DFT results

BaF2(111), ligand transfer F* + AlCl(CH3)2 → CH3* + AlFCl(CH3), which hands CH3 to a top Ba atom (originally bonded to 7 F), cell area 1.48 nm² by transition-state theory on rev-vdW-DF2//r2SCAN+rVV10 (remark: r2SCAN+rVV10 missed its lab check on barriers; a higher saddle may lie on the way; a lower path may exist; the products lie above the transition state) → log10 of the rate constant of crossing the barrier in s⁻¹ (from the adsorbed state, 150 °C) -18.5, log10 of the rate constant of crossing the barrier in s⁻¹ (from the adsorbed state, 250 °C) -12.4, log10 of the rate constant of crossing the barrier in s⁻¹ (from the adsorbed state, 350 °C) -8.3
hydroxylated monoclinic HfO2(001), with 7.6 bridging OH per nm², reaction O-H* + Ta(NMe2)5 → O-Ta(NMe2)4* + HNMe2 (first ligand exchange), 1.06 nm² cell by transition-state theory on r2SCAN+rVV10 (remark: this method missed its lab check on barriers; crowded by its periodic images) → log10 of the rate constant of crossing the barrier in s⁻¹ (from the adsorbed state, 100 °C) 11.7, log10 of the rate constant of crossing the barrier in s⁻¹ (from the adsorbed state, 200 °C) 11.8, log10 of the rate constant of crossing the barrier in s⁻¹ (from the adsorbed state, 300 °C) 11.8, log10 of the rate constant of crossing the barrier in s⁻¹ (from the adsorbed state, 400 °C) 11.9
bare β-Si3N4(0001), reaction SiH(NMe2)3 → SiH(NMe2)2* + NMe2* (dissociative adsorption), simulation cell of area 1.50 nm² by transition-state theory on RPBE//r2SCAN+rVV10 (remark: r2SCAN+rVV10 missed its lab check on barriers; a higher saddle may lie on the way) → log10 of the rate constant of crossing the barrier in s⁻¹ (from the adsorbed state, 100 °C) 9.4, log10 of the rate constant of crossing the barrier in s⁻¹ (from the adsorbed state, 200 °C) 10.3, log10 of the rate constant of crossing the barrier in s⁻¹ (from the adsorbed state, 300 °C) 10.9, log10 of the rate constant of crossing the barrier in s⁻¹ (from the adsorbed state, 400 °C) 11.3
hydroxylated In2O3 (bixbyite) (111), 3.4 bridging OH/nm^2, reaction O-SnI3* + H2O → O-SnI2(OH)* + HI (co-reactant's ligand exchange; following O-H* + SnI4 → O-SnI3* + HI; the grafted Sn is bonded to one O and one OH of the surface), surface supercell of 1.78 nm² by transition-state theory on ωB97M-V//r2SCAN+rVV10 (remark: r2SCAN+rVV10 missed its lab check on barriers; a higher saddle may lie on the way; a lower path may exist; the barrier may be largely the molecule's release from another site; the products lie above the transition state) → log10 of the rate constant of crossing the barrier in s⁻¹ (from the adsorbed state, 400 °C) 2.8